Task: estimate the r2SCAN result for MgLa2Y [C2/m].
Answer: lattice constant a 7.620 Å, lattice constant b 7.619 Å and lattice constant c 9.843 Å

Q: What does r2SCAN give for a neutral P vacancy (site 2 of 2) in In7P2Sb5 [Cm] (42-atom cell)?
A: The mean outward shift of the defect site's first shell of neighbours is -0.210 Å and the largest shift of a host atom is 1.000 Å.

Q: What does r2SCAN give for In3Ga2Te5 [C2/m]?
A: The shortest distance between two atoms is 2.999 Å.

Task: estimate the HSE06 result for a Se dopant on a S site in Pd3S4 [Fd-3m] (1 in every 32 substituted).
Answer: density of states within about 0.4 eV of the Fermi level 0.221 states/eV per atom

Task: estimate the r2SCAN result for Li4Ge2S5O [Cm].
Answer: mean distance from O to its 4 nearest neighbours 2.061 Å and mean distance from S to its 4 nearest neighbours 2.340 Å

Task: estimate the HSE06 result for LuScO3 (lutetium scandate) [Pnma].
Answer: calculated smallest direct gap 6.542 eV

Task: estimate the r2SCAN+rVV10 result for a Cd dopant on a Ga site (site 2 of 4) in In2Ga4P5As [P3m1] (1 in every 16 substituted) (remark: doubtful).
Answer: net spin moment of the cell 0.332 μB and largest spin moment on one atom 0.035 μB

Task: estimate the r2SCAN+D3(BJ) result for a sheet of TiS2 [C2/m] (2 layers).
Answer: mean distance to the nearest neighbour 2.414 Å, height between the outermost atoms 8.724 Å and mean spacing of the layers 5.912 Å

Q: What does N12 give for La2AgCu3 [Fmmm]?
A: The density of states within about 0.4 eV of the Fermi level is 0.818 states/eV per atom.

Task: estimate the HSE06 result for a P dopant on a Sb site (site 3 of 3) in In2Ga2AsSb3 [Pm] (1 in every 12 substituted) (remark: doubtful: it includes the strain energy of another functional's geometry).
Answer: substitution energy -0.26 eV

Q: What does EAM (force field) give for delta-Pd2Al3 [P-3m1]?
A: The volume is 17.7 Å³/atom.

Task: estimate the r2SCAN result for a neutral Ti monovacancy (site 4 of 4) in Ti4Cu3Al [P4mm] (32-atom supercell, referenced to the pure elements).
Answer: defect formation energy 2.79 eV

Q: What does HSEsol give for the (100) Pd4Ag3Ga surface [I4/mmm] (film thickness 6.2 Å)?
A: The calculated band gap is 0.00 eV.

Q: What does r2SCAN+SOC give for the (100) Zr2AuGe2 surface [P4/mbm] (film thickness 13.6 Å)?
A: The work function is 3.55 eV.

Task: estimate the PBEsol result for a P dopant on an As site in EuAuAs [P6_3/mmc] (1 in every 8 substituted).
Answer: density of states within about 0.4 eV of the Fermi level 2.198 states/eV per atom, spin polarisation near the Fermi level 94.90 %, net spin moment of the cell 55.94 μB and largest spin moment on one atom 6.831 μB

Task: estimate the MACE-MPA-0 (machine-learned potential) result for Sc5SiS5 [C2/m].
Answer: shear modulus (Hill average) 52.19 GPa, Young's modulus (Hill average) 126.1 GPa, highest zone-centre vibration of the computed cell 352.8 cm⁻¹, Poisson's ratio (Hill average) 0.208, longitudinal speed of sound in a polycrystal 6.690 km/s and transverse speed of sound in a polycrystal 4.061 km/s

Q: What does HSE03 give for the (010) R-niobium pentoxide surface (film thickness 9.6 Å)?
A: The ionization energy is 7.19 eV.
Experiment gives Nb2O5 (phase not stated) an ionisation energy of 7.79 eV.

Task: estimate the HSE06 result for the (100) Cd3Hg2S5 surface [Imm2] (film thickness 8.3 Å).
Answer: calculated band gap 2.16 eV

Task: estimate the r2SCAN result for the (10-10) Zr2Fe3Si surface [P6_3/mmc] (film thickness 4.3 Å).
Answer: net moment 0.91 μB/atom

Q: What does r2SCAN give for the (100) TiAgAl2 surface [I-4m2] (film thickness 3.9 Å)?
A: The surface energy is 1.71 J/m2.

Q: What does LDA give for a Ge dopant on a Sb site in Mg2InSbN4 [Pmn2_1] (1 in every 4 substituted) (remark: doubtful: it includes the strain energy of another functional's geometry)?
A: The substitution energy is 0.42 eV.

Task: estimate the r2SCAN+D3(BJ)-ATM+SOC result for CdHg6SeTe2S4 [Cm] (remark: doubtful: it includes the strain energy of another functional's geometry).
Answer: energy of formation -0.31 eV/atom

Task: estimate the HSE06 result for the (100) surface of Ta2Ni3 [P4/nmm] (9.4 Å film).
Answer: calculated band gap 0.00 eV

Q: What does PBEsol give for Y3Au2Ge4 [C2/m] (remark: without LO-TO splitting)?
A: The top optical phonon is 257 cm-1.